Simulation summary

compound	space group	case	theory	remark	result
Ti3NbGe5Si3	P2	neutral Ge vacancy (next to 8 Ge, 2 Nb, 1 Si and 3 Ti), 36-atom cell	DFT-PBEsol	-	density of states within about 0.4 eV of the Fermi level 0.417 states/eV per atom
AgCd2GaS4	#121	(100) slab, 5.7 Å film	HSE12	-	electron affinity 4.19 eV
Li3Al2GaO6	#8	-	DFT-PBEsol	-	mean electron effective mass 0.38 m_e
ZrPdIn2	#63	-	r2SCAN+rVV10	-	density of states within about 0.2 eV of the Fermi level 0.540 states/eV per atom
Sc5Al3	#123	(110) slab, 11.0 Å film	DFT (LDA)	-	density of states within about 0.2 eV of the Fermi level 1.196 states/eV per atom
Sr3Rh4Zn2	#12	-	DFT-PBEsol	-	lowest optical phonon at the zone centre (negative if imaginary) 66.71 cm⁻¹
Ta3NbV2C3	#8	neutral C vacancy (Vac_C) (next to 2 Nb, 3 Ta and 1 V), 27-atom cell, from the pure elements	PET-OMat-S (machine-learned potential)	-	formation energy 2.36 eV
Pd3Ge	#140	-	DFT-r2SCAN	-	lattice constant a 5.441 Å; lattice constant c 8.042 Å
Ti2VCN2	I4/mmm	(001) surface, 12.7 Å film	DFT-PBEsol	-	surface energy 1.16 J/m2
NaO3	Imm2	(010) surface, 10.8 Å film	vdW-DF	-	work function 5.35 eV
MoCo2	#194	-	MACE-MPA-0 (machine-learned potential)	-	formation energy 0.02 eV/atom
Y2CoRh3B4C2	#21	-	DFT-r2SCAN	-	density of states within about 0.4 eV of the Fermi level 0.446 states/eV per atom; energy of mixing from YRh2B2C and YCo2B2C in the I4/mmm structure 7.891 meV/atom
Y2PdGa	#123	-	DFT-r2SCAN	-	lattice constant a 3.530 Å; lattice constant c 7.099 Å; density 6.643 g/cm³; mean distance to the nearest neighbour 3.048 Å; shortest distance between two atoms 3.033 Å
Ti2MoAl	#123	-	OFR2	doubtful: it includes the strain energy of another functional's geometry	formation energy -0.35 eV/atom
RbCaCl3	R3c	neutral Rb-on-Ca antisite, 40-atom cell	r2SCAN+D3(BJ)	-	net spin moment of the cell 1 μB; largest spin moment on one atom 0.104 μB
Sc6Si2Te3Se	P-1	neutral Te vacancy (site 1 of 2), 36-atom cell	DFT-PBEsol	-	density of states within about 0.4 eV of the Fermi level 0.424 states/eV per atom
CaAu2Ge2	#139	neutral Ca-on-Au antisite defect (CaAu), 25-atom cell	vdW-DF	-	density of states within about 0.4 eV of the Fermi level 0.300 states/eV per atom
CrPO5	Cc	Mo substituting for Cr, 1 in 4	DFT-HSE06	-	lattice constant a 7.202 Å; lattice constant b 7.084 Å; lattice constant c 7.275 Å; mean distance from the doped site to its nearest neighbour 1.654 Å; change in volume per atom -1.014 %
Hf2Nb2Ta3TiC8	P1	-	MACE-MPA-0 (machine-learned potential)	-	bulk modulus 323 GPa
Cs2AuBr7	#139	(100) slab, 11.9 Å film	DFT-r2SCAN	-	ionization energy 6.51 eV
Ge5Si3	P-4m2	neutral Si vacancy (next to 2 Ge and 2 Si), 32-atom cell, Ge-rich	DFT-HSE06	doubtful: it includes the strain energy of another functional's geometry	formation energy 3.49 eV
Ta3W	#123	neutral N interstitial (N_i), 32-atom cell	DFT-r2SCAN	-	largest shift of a host atom 0.336 Å
PdPt3Ge2	#26	-	MACE-MPA-0 (machine-learned potential)	doubtful: it relaxed to a cell whose proportions differ from the given one's by over 8%; without LO-TO splitting	highest zone-center phonon frequency 246 cm-1
Ta4HfB6	P2/m	-	DFT-r2SCAN	-	lattice constant a 3.157 Å; lattice constant b 3.323 Å; lattice constant c 11.50 Å; density 13.44 g/cm³; mean distance to the nearest neighbour 2.110 Å; mean distance from Hf to its 12 nearest neighbours 2.486 Å